Simulation summary

Task: estimate the r2SCAN meta-GGA result for the (001) surface of La7InTa8O8N16 (space group Cm) (remark: may be polar).
Answer: surface energy γ 1.56 J m⁻²

Task: estimate the DFT (PBEsol) result for a (011)-oriented orthorhombic Al1 Co2 Pr2 surface (space group #71) (spin-unpolarized).
Answer: surface energy γ 1.26 J m⁻²

Q: What does r2SCAN meta-GGA give for a (33-1)-oriented monoclinic Cd1 O3 Zn2 surface (space group #9)?
A: The surface energy γ is 1.06 J m⁻².

Q: What does r2SCAN+rVV10 give for a (110)-oriented tetragonal Ba2 S4 Ta1 surface (space group #139)?
A: The surface energy γ is 0.67 J m⁻².

Task: estimate the r2SCAN meta-GGA result for the (001) surface of Y3Si4 (space group Immm).
Answer: surface energy γ 1.14 J m⁻²

Task: estimate the r2SCAN meta-GGA result for a (001)-oriented triclinic O16 P3 V1 Zn6 surface (space group #1).
Answer: surface energy γ 0.68 J m⁻²

Q: What does r2SCAN meta-GGA give for a (001)-oriented orthorhombic Ga3 Zn1 Zr3 surface (space group #63)?
A: The surface energy γ is 1.62 J m⁻².

Q: What does r2SCAN meta-GGA give for the (021) surface of Ca2Rh3Si5 (space group C2/c)?
A: The surface energy γ is 1.37 J m⁻².

Task: estimate the r2SCAN+rVV10 result for the (101) surface of Rb3NbTe2Se2 (space group Fmm2).
Answer: surface energy γ 0.32 J m⁻²

Q: What does r2SCAN meta-GGA give for a (100)-oriented monoclinic Fe1 Ni1 S4 surface (space group #14)?
A: The surface energy γ is 0.75 J m⁻².

Task: estimate the r2SCAN meta-GGA result for a (311)-oriented cubic Mn15 Ni16 Zn1 surface (space group #225).
Answer: surface energy γ 2.28 J m⁻²

Task: estimate the r2SCAN meta-GGA result for the (110) surface of BiPtTe (space group P213).
Answer: surface energy γ 0.59 J m⁻²

Q: What does r2SCAN meta-GGA give for a (331)-oriented cubic Ni1 Si2 surface (space group #225) (spin-unpolarized)?
A: The surface energy γ is 1.24 J m⁻².

Q: What does r2SCAN meta-GGA give for a (100)-oriented tetragonal Cd1 Ga1 In1 Te4 surface (space group #82)?
A: The surface energy γ is 0.37 J m⁻².

Q: What does r2SCAN meta-GGA give for a (10-12)-oriented hexagonal Al1 Au1 Zr1 surface (space group #186)?
A: The surface energy γ is 1.70 J m⁻².

Q: What does r2SCAN meta-GGA give for the (0001) surface of Zr2Co3Ga (space group P63/mmc)?
A: The surface energy γ is 2.14 J m⁻².

Task: estimate the r2SCAN+rVV10 result for the (010) surface of GeAsSe (space group P2221).
Answer: surface energy γ 0.14 J m⁻²

Q: What does DFT (PBEsol) give for a (121)-oriented orthorhombic Ge4 Hf4 Ni1 surface (space group #62) (spin-unpolarized)?
A: The surface energy γ is 1.76 J m⁻².

Task: estimate the r2SCAN+rVV10 result for a (001)-oriented monoclinic Ag2 Hg1 S1 Sn1 Te3 surface (space group #8).
Answer: surface energy γ 0.33 J m⁻²

Task: estimate the r2SCAN meta-GGA result for the (110) surface of Be8Sn7SiAs12P4 (space group P1) (remark: perhaps lowered by a distortion).
Answer: surface energy γ 0.95 J m⁻²

Task: estimate the r2SCAN meta-GGA result for a (11-23)-oriented rhombohedral Al3 Zn1 Zr2 surface (space group #166).
Answer: surface energy γ 1.86 J m⁻²

Q: What does r2SCAN+rVV10 give for a (131)-oriented orthorhombic C2 Cr3 surface (space group #63)?
A: The surface energy γ is 2.65 J m⁻².

Task: estimate the r2SCAN meta-GGA result for a (001)-oriented orthorhombic Cu1 Er2 K1 Se4 surface (space group #63).
Answer: surface energy γ 0.47 J m⁻²

Task: estimate the r2SCAN+rVV10 result for a (100)-oriented monoclinic O1 Y4 surface (space group #15).
Answer: surface energy γ 0.96 J m⁻²